Simulation summary

When the reaction CH3CH2I* → C2H5* + I* on Ru(0001) precovered with 9.8 CO per nm² (1.02 nm² cell) is calculated with harmonic transition-state theory on RPBE//rev-vdW-DF2, the 300 °C reverse rate constant per site at unit coverages, log10(k/s⁻¹) is 4.8.